TiMnO4 (space group I-4m2), (100) surface, 5.6 Å film / SevenNet-l3i5 (machine-learned potential) / surface energy γ: 0.68 J/m²
Ta7Rh6(10-11) (space group #166), 13.3 Å film / r²SCAN+D3(BJ)-ATM+SOC (remark: doubtful: it includes the strain energy of another functional's geometry) / surface energy γ: 3.08 J/m²
Hf2Zr3C5 (space group C2/m), (100) surface, 19.0 Å film / HISS (remark: doubtful: it includes the strain energy of another functional's geometry) / surface energy γ: 4.30 J/m²
Pd4Au3Al(100) (space group #139), 8.2 Å film / r2SCAN meta-GGA / surface energy γ: 1.37 J/m²